Calculated properties

HSE06 on r2SCAN geometries gives bulk SnO2 (P42/mnm) in which Nb substitutes for 4.17 mol% of the Sn (dopant density 1.1×10²¹ cm⁻³) (periodic charge-neutral doping, pristine r2SCAN lattice constants, SOC not included) (remark: not checked against measurements) a valence-band shift ΔEv relative to the undoped crystal, aligned at the host cores of 0.016 eV, a retained spectral weight at the valence band maximum (VBM) of 99 %, a VBM weight on Nb of 0.0 % and a VBM spin splitting (minority − majority) of -0.006 eV.
r2SCAN predicts that InAs (F-43m) with Sn replacing 1.56% of the In atoms (2.8×10²⁰ cm⁻³) (ordered doping with neutral centers, lattice parameters constrained to undoped r2SCAN+rVV10 values, excluding spin-orbit coupling) (remark: not checked against measurements) has a valence-band shift ΔEv relative to the undoped crystal, aligned at the host cores of -0.021 eV, a retained spectral weight at the valence band maximum (VBM) of 99 %, a VBM weight on Sn of 0.2 %, a shift of the conduction band minimum on doping, referenced to the host atomic cores of -0.053 eV, an unfolded weight at the conduction band edge Ec of 98 % and a Sn-projected weight of the conduction-band edge of 1.4 %.
HSE06 on r2SCAN geometries gives R3m InGaZnO4 with 11.1% of the Ga atoms replaced by Al (1.4×10²¹ cm⁻³) (layered Ga/Zn ordering, periodically repeated neutral impurities, r2SCAN lattice of the pure host crystal, spin-orbit coupling not included) (remark: not checked against measurements) a valence-band shift ΔEv relative to the undoped crystal, aligned at the host cores of 0.000 eV, a retained spectral weight at the valence band maximum (VBM) of 99 %, a VBM weight on Al of 0.1 %, a shift of the conduction band minimum on doping, referenced to the host atomic cores of 0.048 eV, an unfolded weight at the conduction band edge Ec of 100 % and an Al-projected weight of the conduction-band edge of 1.0 %.
r2SCAN gives hexagonal ZnO (P63mc) with Ca substituting for 6.25% of the Zn atoms (2.6×10²¹ cm⁻³) (periodic charge-neutral doping, pristine r2SCAN lattice constants, SOC not included) (remark: not checked against measurements) a valence-band shift ΔEv relative to the undoped crystal, aligned at the host cores of -0.008 eV, a retained spectral weight at the valence band maximum (VBM) of 90 %, a VBM weight on Ca of 0.4 %, a shift of the conduction band minimum on doping, referenced to the host atomic cores of 0.161 eV, an unfolded weight at the conduction band edge Ec of 92 % and a Ca-projected weight of the conduction-band edge of 1.1 %.
TASK on r2SCAN geometries gives InP (space group F-43m) doped with Mg to 1.2×10²¹ cm⁻³ (6.25% substitution of In) (ordered doping with neutral centers, lattice parameters constrained to undoped r2SCAN+rVV10 values, excluding spin-orbit coupling) (remark: not checked against measurements) a valence-band shift ΔEv relative to the undoped crystal, aligned at the host cores of 0.052 eV, a retained spectral weight at the valence band maximum (VBM) of 99 %, a VBM weight on Mg of 0.4 %, a shift of the conduction band minimum on doping, referenced to the host atomic cores of 0.176 eV, an unfolded weight at the conduction band edge Ec of 95 % and a Mg-projected weight of the conduction-band edge of 0.3 %.
LAK on r2SCAN geometries predicts that In2O3 (cubic, Ia-3) with 6.25% La occupancy of the In sublattice (1.9×10²¹ cm⁻³) (neutral dopant in a periodic supercell, site coordinated by 6 O, undoped r2SCAN lattice parameters, site symmetry 2, without SOC) (remark: not checked against measurements; another form is close in energy, and other methods may prefer it) has a valence-band shift ΔEv relative to the undoped crystal, aligned at the host cores of -0.056 eV, a retained spectral weight at the valence band maximum (VBM) of 94 %, a VBM weight on La of 2.1 %, a shift of the conduction band minimum on doping, referenced to the host atomic cores of 0.234 eV, an unfolded weight at the conduction band edge Ec of 89 % and a La-projected weight of the conduction-band edge of 0.7 %.
r2SCAN predicts that InGaZnO4:Sb (R3m) at a doping concentration of 7.7×10²⁰ cm⁻³ (6.25% of Ga replaced) (layered Ga/Zn ordering, periodically repeated neutral impurities, r2SCAN lattice of the pure host crystal, spin-orbit coupling not included) (remark: not checked against measurements) has a valence-band shift ΔEv relative to the undoped crystal, aligned at the host cores of 0.000 eV, a retained spectral weight at the valence band maximum (VBM) of 98 % and a VBM weight on Sb of 0.1 %.
HSE06 on r2SCAN geometries gives GaAs (F-43m) with Sn on 3.12% of the Ga sites (6.9×10²⁰ cm⁻³) (periodic array of neutral dopants, at the undoped r2SCAN lattice, no spin-orbit coupling) (remark: not checked against measurements) a valence-band shift ΔEv relative to the undoped crystal, aligned at the host cores of -0.045 eV, a retained spectral weight at the valence band maximum (VBM) of 100 %, a VBM weight on Sn of 0.8 %, a shift of the conduction band minimum on doping, referenced to the host atomic cores of -0.098 eV, an unfolded weight at the conduction band edge Ec of 92 % and a Sn-projected weight of the conduction-band edge of 4.8 %.
TASK on r2SCAN geometries gives hexagonal GaN (P63mc) with Se substituting for 6.25% of the N atoms (2.7×10²¹ cm⁻³) (periodic charge-neutral doping, pristine r2SCAN lattice constants, SOC not included) (remark: not checked against measurements; its carriers are neither clearly free nor bound) a valence-band shift ΔEv relative to the undoped crystal, aligned at the host cores of 0.254 eV, a retained spectral weight at the valence band maximum (VBM) of 60 % and a VBM weight on Se of 24 %.
LAK on r2SCAN geometries predicts that GaAs (space group F-43m) doped with Si to 1.4×10²¹ cm⁻³ (6.25% substitution of Ga) (periodic charge-neutral doping, pristine r2SCAN lattice constants, SOC not included) (remark: not checked against measurements) has a valence-band shift ΔEv relative to the undoped crystal, aligned at the host cores of -0.108 eV, a retained spectral weight at the valence band maximum (VBM) of 98 %, a VBM weight on Si of 0.8 %, a shift of the conduction band minimum on doping, referenced to the host atomic cores of -0.182 eV, an unfolded weight at the conduction band edge Ec of 95 % and a Si-projected weight of the conduction-band edge of 4.8 %.
r2SCAN predicts that heavily tellurium-doped 3C-SiC (F-43m) with 0.926% silicon-site substitution (4.5×10²⁰ cm⁻³) (periodic charge-neutral doping, pristine r2SCAN lattice constants, SOC not included) (remark: not checked against measurements) has a valence-band shift ΔEv relative to the undoped crystal, aligned at the host cores of -0.026 eV, a retained spectral weight at the valence band maximum (VBM) of 99 %, a VBM weight on Te of 0.1 %, a shift of the conduction band minimum on doping, referenced to the host atomic cores of -0.090 eV, an unfolded weight at the conduction band edge Ec of 98 % and a Te-projected weight of the conduction-band edge of 6.1 %.
r2SCAN predicts that GaAs (space group F-43m) doped with Se to 1.4×10²¹ cm⁻³ (6.25% substitution of As) (periodic charge-neutral doping, pristine r2SCAN lattice constants, SOC not included) (remark: not checked against measurements) has a valence-band shift ΔEv relative to the undoped crystal, aligned at the host cores of -0.137 eV, a retained spectral weight at the valence band maximum (VBM) of 97 %, a VBM weight on Se of 3.4 %, a shift of the conduction band minimum on doping, referenced to the host atomic cores of -0.173 eV, an unfolded weight at the conduction band edge Ec of 97 % and a Se-projected weight of the conduction-band edge of 3.3 %.
LAK on r2SCAN geometries predicts that SiGe (F-43m) with Bi on 3.12% of the Ge sites (7.3×10²⁰ cm⁻³) (ordered alloy, periodic array of neutral dopants, at the undoped r2SCAN lattice, no spin-orbit coupling) (remark: not checked against measurements) has a valence-band shift ΔEv relative to the undoped crystal, aligned at the host cores of -0.027 eV, a retained spectral weight at the valence band maximum (VBM) of 99 %, a VBM weight on Bi of 2.5 %, a shift of the conduction band minimum on doping, referenced to the host atomic cores of -0.090 eV, an unfolded weight at the conduction band edge Ec of 86 % and a Bi-projected weight of the conduction-band edge of 6.8 %.
TASK on r2SCAN geometries gives InP (space group F-43m) doped with Se to 1.2×10²¹ cm⁻³ (6.25% substitution of P) (ordered doping with neutral centers, lattice parameters constrained to undoped r2SCAN+rVV10 values, excluding spin-orbit coupling) (remark: not checked against measurements) a valence-band shift ΔEv relative to the undoped crystal, aligned at the host cores of -0.114 eV, a retained spectral weight at the valence band maximum (VBM) of 98 %, a VBM weight on Se of 3.1 %, a shift of the conduction band minimum on doping, referenced to the host atomic cores of -0.170 eV, an unfolded weight at the conduction band edge Ec of 98 % and a Se-projected weight of the conduction-band edge of 3.0 %.
TASK on r2SCAN geometries gives diamond-structure Si (Fd-3m) in which Bi replaces 1.85% of the atoms (N_Bi = 9.2×10²⁰ cm⁻³) (periodic charge-neutral doping, pristine r2SCAN lattice constants, SOC not included) (remark: not checked against measurements) a valence-band shift ΔEv relative to the undoped crystal, aligned at the host cores of -0.021 eV, a retained spectral weight at the valence band maximum (VBM) of 98 %, a VBM weight on Bi of 4.8 %, a shift of the conduction band minimum on doping, referenced to the host atomic cores of -0.112 eV, an unfolded weight at the conduction band edge Ec of 90 % and a Bi-projected weight of the conduction-band edge of 6.1 %.
LAK on r2SCAN geometries gives hexagonal GaN (P63mc) with Mg substituting for 6.25% of the Ga atoms (2.7×10²¹ cm⁻³) (periodic charge-neutral doping, pristine r2SCAN lattice constants, SOC not included) (remark: not checked against measurements) a valence-band shift ΔEv relative to the undoped crystal, aligned at the host cores of 0.103 eV, a retained spectral weight at the valence band maximum (VBM) of 82 %, a VBM weight on Mg of 1.1 %, a VBM spin splitting (minority − majority) of 0.117 eV, a shift of the conduction band minimum on doping, referenced to the host atomic cores of 0.180 eV and an unfolded weight at the conduction band edge Ec of 97 %.